DFT results

## amorphous SiO$_{2}$ film surface with an areal OH density of 4.1/nm², imidazole adsorbed, 1.45 nm² cell
HSE06-D3(BJ)//r²SCAN+rVV10 results
remark: not checked against measurements; one patch of a glass that a learned potential made; the slab has a lower form
molecular adsorption energy (negative if bound): -1.36 eV